Pd2EuGe2 [P4/nmm], P = 8 GPa / DFT (PBE) / cell length a: 4.241 angstrom / c: 10.14 angstrom / ρ_calc: 9.292 g cm⁻³ / average nearest-neighbor distance: 2.614 angstrom / shortest Pd nearest-neighbour distance: 2.425 angstrom / longest Pd–neighbour distance in the first coordination sphere: 2.500 angstrom
AgW4 [Fmmm], (001) plane strained biaxially by -1.2% / MACE-MPA-0 (machine-learned potential) / mean atomic volume: 16.1 Å3/atom
NiPtFe2 [Pmm2], (010) plane strained biaxially by -0.5% / DFT-LDA / net magnetization: 1.50 μB per atom
SnPbO3 [Amm2] / r2SCAN+rVV10 (remark: doubtful: it includes the strain energy of another functional's geometry) / ΔEf: -1.72 eV atom⁻¹